According to r²SCAN, monoclinic PtSnO4 (P2/m) has a density of 9.10 g/cm3 and an E_coh of 4.60 eV per atom.
According to r²SCAN, tetragonal LaIrSbO (P4/nmm) has a density of 9.68 g/cm3, a signed distance to the hull of all other phases (positive above) of 18 meV per atom, an E_coh of 6.03 eV per atom and a total density of states (TDOS) at E_F of 0.31 per eV per atom.
According to r2SCAN+rVV10, rhombohedral K3Au3Bi2 (R-3m) has a density of 7.78 g/cm3, a signed distance to the hull of all other phases (positive above) of -19 meV per atom and an E_coh of 2.82 eV per atom.
According to r²SCAN, rhombohedral PrAlO3 (praseodymium aluminate) (R-3c) has a density of 6.69 g/cm3 and a signed distance to the hull of all other phases (positive above) of -98 meV per atom.
At the r²SCAN level, orthorhombic BaCa2PtAu3 (Imm2) shows a density of 9.20 g/cm3, a signed distance to the hull of all other phases (positive above) of 38 meV per atom, an E_coh of 4.01 eV per atom and a total density of states (TDOS) at E_F of 0.39 per eV per atom.
According to r²SCAN, rhombohedral LuAl(BO3)2 (R-3) has a density of 5.60 g/cm3, a signed distance to the hull of all other phases (positive above) of 10 meV per atom and an E_coh of 6.88 eV per atom.
According to r2SCAN+rVV10, CsPdSe2 (C2/m) has a density of 5.37 g/cm3, a signed distance to the hull of all other phases (positive above) of 18 meV per atom and an E_coh of 3.50 eV per atom.
According to r2SCAN+rVV10, tetragonal RbFeSe2 (I-42d) has a density of 4.22 g/cm3, a signed distance to the hull of all other phases (positive above) of 89 meV per atom and an E_coh of 3.63 eV per atom.
At the r²SCAN level, orthorhombic SrNpN3 (Ibam) shows a density of 8.19 g/cm3, a signed distance to the hull of all other phases (positive above) of 14 meV per atom and an E_coh of 5.27 eV per atom.
According to r2SCAN+rVV10, orthorhombic Li4Zn5Si3 (Amm2) has a density of 4.35 g/cm3, an E_coh of 2.56 eV per atom and a total density of states (TDOS) at E_F of 0.20 per eV per atom.
At the rev-vdW-DF2 level, rhombohedral Sb4Te3 (R3m) shows a density of 6.23 g/cm3 and a total density of states (TDOS) at E_F of 0.025 per eV per atom.
According to r²SCAN, rhombohedral V2B2C (R-3m) has a density of 5.41 g/cm3, a signed distance to the hull of all other phases (positive above) of 99 meV per atom, an E_coh of 6.50 eV per atom and a total density of states (TDOS) at E_F of 0.48 per eV per atom.
At the r2SCAN+rVV10 level, Na3TaTe4 (I-43m) shows a density of 5.00 g/cm3 and an E_coh of 3.46 eV per atom.
At the r²SCAN level, CaLaBe4Si4 (P4/mmm) shows a density of 3.48 g/cm3, a signed distance to the hull of all other phases (positive above) of 66 meV per atom, an E_coh of 4.29 eV per atom and a total density of states (TDOS) at E_F of 0.28 per eV per atom.
At the r2SCAN+rVV10 level, orthorhombic SiHCl (Pnma) shows a density of 1.70 g/cm3 and an E_coh of 3.37 eV per atom.
At the r2SCAN+rVV10 level, orthorhombic RbYZnS3 (Cmcm) shows a density of 3.69 g/cm3, a signed distance to the hull of all other phases (positive above) of 8 meV per atom and an E_coh of 4.45 eV per atom.